DFT-r2SCAN gives monoclinic Ce1 Cu1 Ni1 [C2/m] a calculated band gap of 0.00 eV. r²SCAN+rVV10 predicts that cubic As4 Sn1 Sr4 [P-43n] has a calculated band gap of 1.09 eV. DD-RSH-CAM with spin-orbit coupling gives KAg2TaSe4 [Ama2] a calculated band gap of 3.08 eV. G0W0 with spin-orbit coupling gives monoclinic ordered CdGeAs1.5P0.5 [C2] a calculated band gap of 0.64 eV. DFT-HSE06 predicts that hexagonal Li32 O64 Sb1 Ta31 [P-6m2] has a calculated band gap of 1.42 eV. an optimally tuned hybrid with spin-orbit coupling predicts that rhombohedral Ca1 Hg1 O2 [R-3m] has a calculated band gap of 4.54 eV. DFT-PBEsol predicts that Zn15Sn16BSb32 [P-4] has a calculated band gap of 0.00 eV. DFT-HSE06 gives Sn(SCN)F [Pnma] a calculated band gap of 3.56 eV. DFT-r2SCAN predicts that TiV2Mo3B4 [Amm2] has a calculated band gap of 0.00 eV. DFT-r2SCAN gives tetragonal Ag1 Ge1 Mn6 N2 [P4/mmm] a calculated band gap of 0.00 eV. r²SCANh gives triclinic Bi7 La1 O44 Ti16 [P1] a calculated band gap of 3.38 eV. DFT-r2SCAN predicts that tetragonal Au1 Zn4 Zr1 [I-4m2] has a calculated band gap of 0.00 eV. DFT-HSE06 gives ThPtSn [F-43m] a calculated band gap of 1.08 eV. HSE06 with spin-orbit coupling gives orthorhombic As1 P1 Sn1 Zn1 [I2_12_12_1] a calculated band gap of 1.07 eV. DFT-HSE06 gives NaGeSbTe3 [P3m1] a calculated band gap of 1.15 eV. DFT-HSE06 gives monoclinic Ir1 O4 Sc1 [P2_1/c] a calculated band gap of 1.20 eV. DFT-HSE06 predicts that monoclinic As1 Hg1 Sb1 Sn1 [Cc] has a calculated band gap of 0.00 eV. DFT-r2SCAN gives rhombohedral Ag1 Au1 Pd2 [R3m] a calculated band gap of 0.00 eV. DFT-HSE06 predicts that orthorhombic Cu1 Gd2 Rb1 Se4 [Cmcm] has a calculated band gap of 1.73 eV. DFT-HSE06 predicts that monoclinic Bi8 Br4 Ru1 S16 Sb3 [C2/m] has a calculated band gap of 0.58 eV. DD-RSH-CAM with spin-orbit coupling gives tetragonal Al2 As1 Bi1 [I-42d] a calculated band gap of 1.19 eV. HSE06 with spin-orbit coupling predicts that orthorhombic Ag2 Ge1 S1 Te2 [Cmc2_1] has a calculated band gap of 0.62 eV. DFT-HSE06 predicts that monoclinic As1 Br4 Cs1 [P2_1/c] has a calculated band gap of 3.58 eV. r²SCAN+U predicts that rhombohedral F48 In1 Mo8 Y7 [R-3] has a calculated band gap of 3.99 eV.